DFT results

formula, symmetry, system, functional, remark, result
Ag₂HgGeSe₄, Pmn2₁, (001)-plane biaxial strain: +2%, PET-OMat-S (machine-learned potential), -, volume 28 Å³/atom
Hf4Ru5Zn, P4/mmm, at 10 GPa, PBEsol, -, density of states within about 0.2 eV of the Fermi level 0.344 states/eV per atom
Na₅AuAs₂, R-3m, -, PBEsol, -, electron effective mass 0.48 m_e
CuSc4MnSe8, R3m, -, r2SCAN, -, magnetic moment 0.3 μB/atom
rhombohedral Sb2Te3, R-3m, +1.12% shear strain between [1-100] and [0001], SCAN+rVV10, -, energy relative to the unstrained cell 0.325 meV/atom; shear stress 0.269 GPa
V₅Mo₃, P4/mmm, -, LDA, -, density of states within about 0.2 eV of the Fermi level 1.046 states/eV per atom
Hg2TeS, P1, +2.4% uniaxial strain along [100], GW (G₀W₀@r²SCAN), -, calculated smallest direct gap 1.499 eV
SrCaCuN, Cmcm, -, SevenNet-l3i5 (machine-learned potential), without LO-TO splitting, highest zone-center phonon 365 cm-1